PET-MAD-S 1.6 (machine-learned potential) gives HfWN2 (P-6m2) (P-6m2 order with 62% unlike pairs) a total energy with respect to the P-6m2 configuration with 25% unlike-atom pairs of -84.98 meV/atom.
GGA-PBE predicts that TaNbN2 (Ama2) has a total energy with respect to the P-6m2 configuration with 25% unlike-atom pairs of -0.067 meV/atom.
LAK predicts that WMoN2 (Imm2) (remark: doubtful: it includes the strain energy of another functional's geometry) has a total energy with respect to the P-6m2 configuration with 25% unlike-atom pairs of 13.92 meV/atom.
PET-OMAD-S (machine-learned potential) predicts that TaNbC2 (P-6m2) (P-6m2 order with 62% unlike pairs) has a total energy with respect to the P-6m2 configuration with 25% unlike-atom pairs of 0.144 meV/atom.